Calculated properties

According to harmonic transition-state theory on r2SCAN+rVV10//rev-vdW-DF2, the surface reaction SiBr2Cl2(a) → SiBrCl2(a) + Br(a) on the Si termination of hexagonal MoSi2(10-11) (remark: the same calculation in rev-vdW-DF2 missed its lab check on barriers; the surface itself rearranges) has a log10 of the forward rate constant in s⁻¹ (200 °C) of 5.0, a log10 of the forward rate constant in s⁻¹ (300 °C) of 6.3, a log10 of the forward rate constant in s⁻¹ (400 °C) of 7.3, a log10 of the backward rate constant in s⁻¹ (300 °C, per site at unit coverages) of -2.4 and a log10 of the reaction probability per collision from the gas (300 °C) of -6.5.
At the harmonic transition-state theory on optB88-vdW//rev-vdW-DF2 level, the reaction CH3OH* → CH3* + OH* on Ru(0001) precovered with 1.3 (EtCp) per nm² (supercell area of 1.59 nm²) (remark: the same calculation in rev-vdW-DF2 missed its lab check on clean surfaces' barriers; only an estimate, as no saddle converged) shows a log10 of the forward rate constant in s⁻¹ (200 °C) of -0.4, a log10 of the forward rate constant in s⁻¹ (300 °C) of 1.9, a log10 of the forward rate constant in s⁻¹ (400 °C) of 3.5, a log10 of the backward rate constant in s⁻¹ (300 °C, per site at unit coverages) of -5.1 and a log10 of the reaction probability per collision from the gas (300 °C, if the layer doesn't block it) of -8.4.
At the harmonic transition-state theory on optB88-vdW//rev-vdW-DF2 level, the dissociation step *CHCCH → *CHC + *CH on the (110) facet of Mo (remark: the same calculation in rev-vdW-DF2 missed its lab check on barriers) shows a log10 of the forward rate constant in s⁻¹ (200 °C) of 8.0, a log10 of the forward rate constant in s⁻¹ (300 °C) of 8.9, a log10 of the forward rate constant in s⁻¹ (400 °C) of 9.6 and a log10 of the backward rate constant in s⁻¹ (300 °C, per site at unit coverages) of 1.2.
According to harmonic transition-state theory on r2SCAN+rVV10//rev-vdW-DF2, the reaction HMe-amd* → Me-amd* + H* on Si-terminated IrSi(011) (axes b < a < c) (HMe-amd: N,N'-dimethylacetamidine, Me-amd: N,N'-dimethylacetamidinate) (remark: the same calculation in rev-vdW-DF2 missed its lab check on barriers) has a log10 of the forward rate constant in s⁻¹ (200 °C) of 6.9, a log10 of the forward rate constant in s⁻¹ (300 °C) of 8.0, a log10 of the forward rate constant in s⁻¹ (400 °C) of 8.8, a log10 of the backward rate constant in s⁻¹ (300 °C, per site at unit coverages) of 4.4 and a log10 of the reaction probability per collision from the gas (300 °C) of 0.0.
According to harmonic transition-state theory on r2SCAN+rVV10//rev-vdW-DF2, SiH3OC(CF3)(CHC(CF3)(O))* → hfac* + SiH3* on Ir(211) (hfac: hexafluoroacetylacetonate) (remark: the same calculation in rev-vdW-DF2 missed its lab check on barriers; it probably has a faster way to split; only an estimate, as no saddle converged; a reactant or product has no intact minimum; further bonds break past the saddle) has a log10 of the forward rate constant in s⁻¹ (200 °C) of 10.4, a log10 of the forward rate constant in s⁻¹ (300 °C) of 10.8, a log10 of the forward rate constant in s⁻¹ (400 °C) of 11.1 and a log10 of the reaction probability per collision from the gas (300 °C) of 0.0.
According to harmonic transition-state theory on RPBE//rev-vdW-DF2, H atom transfer from adsorbed SiH2OH to the Si-terminated Mo5Si3(110) surface, leaving SiHOH* has a log10 of the forward rate constant in s⁻¹ (200 °C) of 7.4, a log10 of the forward rate constant in s⁻¹ (300 °C) of 8.4, a log10 of the forward rate constant in s⁻¹ (400 °C) of 9.1 and a log10 of the backward rate constant in s⁻¹ (300 °C, per site at unit coverages) of 7.8.
At the harmonic transition-state theory on optB88-vdW//rev-vdW-DF2 level, AlH2(CH3)* dissociation into AlH2* and CH3* on the Al-terminated θ-CuAl2(001) surface (remark: the same calculation in rev-vdW-DF2 missed its lab check on barriers) shows a log10 of the forward rate constant in s⁻¹ (200 °C) of 6.1, a log10 of the forward rate constant in s⁻¹ (300 °C) of 7.1, a log10 of the forward rate constant in s⁻¹ (400 °C) of 7.8, a log10 of the backward rate constant in s⁻¹ (300 °C, per site at unit coverages) of 8.5 and a log10 of the reaction probability per collision from the gas (300 °C) of 0.0.
At the harmonic transition-state theory on optB88-vdW//rev-vdW-DF2 level, CH3N(CH2)CH2CN(CH)CH3* → CH3N(CH)CH2CN(CH)CH3* + H* on Al/Co-terminated CoAl(110) (remark: the same calculation in rev-vdW-DF2 missed its lab check on barriers) shows a log10 of the forward rate constant in s⁻¹ (200 °C) of 8.1, a log10 of the forward rate constant in s⁻¹ (300 °C) of 9.0, a log10 of the forward rate constant in s⁻¹ (400 °C) of 9.6 and a log10 of the backward rate constant in s⁻¹ (300 °C, per site at unit coverages) of 7.3.
According to harmonic transition-state theory on RPBE//rev-vdW-DF2, CCHCHCCHC(ads) → CCHCHC(ads) + CHC(ads) on I-covered Rh(111), initial I coverage 3.0 atoms nm⁻² (supercell area of 1.01 nm²) has a log10 of the forward rate constant in s⁻¹ (200 °C) of -5.3, a log10 of the forward rate constant in s⁻¹ (300 °C) of -2.0, a log10 of the forward rate constant in s⁻¹ (400 °C) of 0.3 and a log10 of the backward rate constant in s⁻¹ (300 °C, per site at unit coverages) of -0.5.
At the harmonic transition-state theory on RPBE//rev-vdW-DF2 level, the reaction cyclo[CH(SiI3)CHCHCHCH]* → (Cp)* + SiI3* on Si-terminated C49-TiSi2(021) (axes a < c < b) (remark: the reactant is unbound in this method, so this means little) shows a log10 of the forward rate constant in s⁻¹ (200 °C) of 3.1, a log10 of the forward rate constant in s⁻¹ (300 °C) of 5.1 and a log10 of the forward rate constant in s⁻¹ (400 °C) of 6.4.
According to harmonic transition-state theory on r2SCAN+rVV10//rev-vdW-DF2, Ni(CH3)Cl* + H* → NiCl* + CH4* on NiAl(110) (Al/Ni termination) (remark: the same calculation in rev-vdW-DF2 missed its lab check on barriers; the saddle is only one stage's, and another may be higher; DFT didn't follow the whole path) has a log10 of the forward rate constant in s⁻¹ (200 °C, per site at unit coverages) of 7.5, a log10 of the forward rate constant in s⁻¹ (300 °C, per site at unit coverages) of 8.4, a log10 of the forward rate constant in s⁻¹ (400 °C, per site at unit coverages) of 9.1 and a log10 of the backward rate constant in s⁻¹ (300 °C, per site at unit coverages) of 7.2.
According to harmonic transition-state theory on r2SCAN+rVV10//rev-vdW-DF2, the reaction cyclo[CH2CH2CH2CH2CH2CH]* → cyclo[CH2CH2CH2CH2CHCH]* + H* on Si-terminated TiSi(210) (axes b < c < a) (remark: the same calculation in rev-vdW-DF2 missed its lab check on barriers) has a log10 of the forward rate constant in s⁻¹ (200 °C) of 5.4, a log10 of the forward rate constant in s⁻¹ (300 °C) of 6.9, a log10 of the forward rate constant in s⁻¹ (400 °C) of 7.9 and a log10 of the backward rate constant in s⁻¹ (300 °C, per site at unit coverages) of 7.5.
At the harmonic transition-state theory on RPBE//rev-vdW-DF2 level, scission of chemisorbed CHCHCHCHCHC into adsorbed CHCCHCHCHC and adsorbed H on CsCl-type RuSi(110) with Ru/Si termination (remark: the barrier may be too low, as DFT didn't follow the whole path) shows a log10 of the forward rate constant in s⁻¹ (200 °C) of 6.1, a log10 of the forward rate constant in s⁻¹ (300 °C) of 7.4, a log10 of the forward rate constant in s⁻¹ (400 °C) of 8.4 and a log10 of the backward rate constant in s⁻¹ (300 °C, per site at unit coverages) of 5.8.
According to harmonic transition-state theory on optB88-vdW//rev-vdW-DF2, CH3NC* + O* → CH2NC* + OH* on Cu(111) (remark: the same calculation in rev-vdW-DF2 missed its lab check on barriers) has a log10 of the forward rate constant in s⁻¹ (200 °C, per site at unit coverages) of 6.9, a log10 of the forward rate constant in s⁻¹ (300 °C, per site at unit coverages) of 7.8, a log10 of the forward rate constant in s⁻¹ (400 °C, per site at unit coverages) of 8.4 and a log10 of the backward rate constant in s⁻¹ (300 °C, per site at unit coverages) of 10.0.
According to harmonic transition-state theory on RPBE//rev-vdW-DF2, H atom transfer from adsorbed CH3C(CH3)NCHC to the Si-terminated CoSi2(111) surface, leaving CH3C(CH2)NCHC* has a log10 of the forward rate constant in s⁻¹ (200 °C) of 4.3, a log10 of the forward rate constant in s⁻¹ (300 °C) of 5.8, a log10 of the forward rate constant in s⁻¹ (400 °C) of 6.8 and a log10 of the backward rate constant in s⁻¹ (300 °C, per site at unit coverages) of 10.4.
At the harmonic transition-state theory on r2SCAN+rVV10//rev-vdW-DF2 level, the reaction Mo(N(CH3)2)(NH3)* → Mo(N(CH3)2)* + NH3* on Mo/N-terminated β-Mo2N(001) (remark: the same calculation in rev-vdW-DF2 missed its lab check on barriers) shows a log10 of the forward rate constant in s⁻¹ (200 °C) of 5.6, a log10 of the forward rate constant in s⁻¹ (300 °C) of 6.9 and a log10 of the forward rate constant in s⁻¹ (400 °C) of 7.7.